GeSi$_5$ (space group Pmn2$_1$)
functional: r²SCAN+rVV10
computed maximum gap around the Fermi energy: 0.669 eV
computed gap between the highest occupied and lowest unoccupied levels: 0.669 eV

ordered BaIn$_{0.5}$Ga$_{3.5}$ (space group P$\bar{4}$m2), neutral Ba-site vacancy (VBa), 30 atoms per supercell, pure elements as reference
functional: r²SCAN
remark: doubtful
E$_{form}$: 3.2 eV

Al$_3$NP$_2$ (space group P$\bar{4}$m2), O atom occupying a P lattice site (OP) (site 3 of 3), 1 out of 16
functional: AK13
computed maximum gap around the Fermi energy: 0.762 eV
computed gap between the highest occupied and lowest unoccupied levels: 0.000 eV

Nb$_3$Se$_2$ (space group I4/mmm)
functional: r²SCAN+D3(BJ)
unit-cell edge length a: 3.392 angstrom
unit cell dimension c: 16.68 angstrom
density: 7.556 g/cc
nearest-neighbor distance averaged over all atoms: 2.698 angstrom
average distance from Se to its 5 nearest neighbors: 2.698 angstrom

TiCr2 (space group Fd-3m), Sb substituting for Cr, 1 in 16
functional: r²SCAN
substitution energy E$_{sub}$: -0.1 eV

Sc$_3$Pt$_7$Si$_4$ (space group P$\bar{1}$), Hf atom occupying a Sc lattice site (HfSc) (16-fold site), 1 out of 6
functional: MACE-MPA-0 (machine-learned potential)
substitution energy E$_{sub}$: 0.6 eV

Ba3In4Ge2 (space group C2/m), (010) surface, 4.8 Å film
functional: PBEsol
nearest-neighbor distance averaged over all atoms: 2.865 angstrom
slab thickness between the outermost nuclei: 3.422 angstrom
shortest interatomic distance: 2.689 angstrom

In$_3$GaAl$_3$N$_7$ (space group Cm)
functional: PBEsol
m$_e$*: 0.15 m0

HfRuNiSi$_2$ (space group I$\bar{4}$m2), neutral Hf-on-Ru antisite defect (HfRu), supercell size: 25 atoms
functional: HSE06
density of states N(E) averaged over approximately E$_F$ ± 0.4 eV: 0.342 states/eV per atom

PtPdAgGa (space group P4mm), Al atom occupying a Ga lattice site (AlGa), 1 out of 8
functional: r²SCAN+SOC
density of states N(E) averaged over approximately E$_F$ ± 0.4 eV: 0.253 states/eV per atom

Ti$_2$NbCo (space group P4/mmm)
functional: r²SCAN
formation energy: -0.1 eV/atom

GeSb$_2$Te$_4$ (space group Cm)
functional: r²SCAN+rVV10
computed electronic band gap: 0.2 eV

MnFeBr$_4$ (space group R$\bar{3}$m)
functional: r²SCAN+rVV10
maximum local spin moment: 4.597 μB

CrAl (space group Pnma)
functional: PBEsol
unit-cell edge length a: 8.480 angstrom
b: 4.117 angstrom
unit cell dimension c: 5.790 angstrom

SrBiO$_3$ (space group R3)
functional: EV93
computed electronic band gap: 1.8 eV

Hf$_5$C$_4$N (space group C2/m)
functional: r²SCAN+D3(BJ)
density of states N(E) averaged over approximately E$_F$ ± 0.4 eV: 0.139 states/eV per atom

BaMg$_2$AgIn (space group Fmm2)
functional: BLYP
density of states N(E) averaged over approximately E$_F$ ± 0.4 eV: 0.725 states/eV per atom

NbCr2Se2S4 (space group Cm)
functional: OFR2
density of states N(E) averaged over approximately E$_F$ ± 0.4 eV: 0.451 states/eV per atom
degree of spin polarisation around E$_F$: 56.69 %
maximum local spin moment: 2.692 μB

Ba$_3$LaAg$_4$ (space group P4/mmm)
functional: MACE-MPA-0 (machine-learned potential)
elastic modulus C$_{44}$: 11.79 GPa
Poisson's ratio from the Hill-averaged bulk and shear moduli: 0.276
v$_L$ (polycrystal): 2.635 km/s
shear sound speed (polycrystalline): 1.466 km/s
elastic-constant Debye temperature T$_D$: 151.0 K

cubic Sc$_3$In, neutral In-site vacancy (VIn), supercell of 32 atoms, under scandium-rich conditions
functional: PBEsol
E$_{form}$: 2.6 eV

MgY$_2$Pd$_3$Al$_4$ (space group P$\bar{4}$m2)
functional: HSE06
density of states N(E) averaged over approximately E$_F$ ± 0.4 eV: 0.490 states/eV per atom

Ti2Ni2Sn (space group P42/mnm)
functional: PBEsol
elastic modulus C$_{33}$: 258.9 GPa
elastic modulus C$_{44}$: 78.20 GPa
Poisson's ratio from the Hill-averaged bulk and shear moduli: 0.290
v$_L$ (polycrystal): 5.878 km/s
shear sound speed (polycrystalline): 3.195 km/s
elastic-constant Debye temperature T$_D$: 435.9 K

Sc$_4$AuGa$_3$ (space group P4/mmm), (110) surface, 7.1 Å thin film
functional: HSE06
computed electronic band gap: 0.0 eV

NbMoS$_4$ (space group Pmmn)
functional: rev-vdW-DF2
density of states N(E) averaged over approximately E$_F$ ± 0.4 eV: 0.548 states/eV per atom

Ti$_3$In$_3$Al$_2$, thin film exposing the (10$\bar{1}$0) face, about 13 Å thick, orientation given in the ordered crystal's axes, with rhodium in place of the outermost aluminum
functional: HSE06
density of states N(E) averaged over approximately E$_F$ ± 0.2 eV: 0.405 states/eV per atom

TiVC (space group I-4m2), neutral C vacancy (next to 4 Ti and 2 V), 30-atom cell, from the pure elements
functional: LDA
remark: doubtful: it includes the strain energy of another functional's geometry
E$_{form}$: 2.7 eV

Ru$_2$CoNi$_2$Al$_5$ (space group P4/mmm), neutral Ni-site vacancy (VNi), 40 atoms per supercell, pure elements as reference
functional: SevenNet-0 (machine-learned potential)
E$_{form}$: 1.6 eV

HgAl$_2$SnO$_6$ (space group R$\bar{3}$)
functional: SevenNet-l3i5 (machine-learned potential)
volume per atom: 13 Å3/atom

Na2BaSiSe4 (space group I-42m), neutral Se-on-Na antisite, 32-atom cell
functional: PBEsol
total spin moment per cell: 1 μB
maximum local spin moment: 0.424 μB

Ba$_3$NbFe$_2$O$_9$ (space group P$\bar{3}$m1), neutral Fe-site vacancy (VFe), supercell size: 30 atoms
functional: HSE12s
total spin moment per cell: 10 μB
maximum local spin moment: 3.908 μB

TiCo$_2$P$_2$ (space group P$\bar{3}$m1), (11$\bar{2}$0) surface, 7.2 Å thin film
functional: r²SCAN
nearest-neighbor distance averaged over all atoms: 2.195 angstrom
slab thickness between the outermost nuclei: 5.570 angstrom
shortest interatomic distance: 2.098 angstrom

MgTiTa$_2$O$_8$ (space group C2), Bi atom occupying a Ti lattice site (BiTi), 1 out of 4
functional: r²SCAN
substitution energy E$_{sub}$: 8.2 eV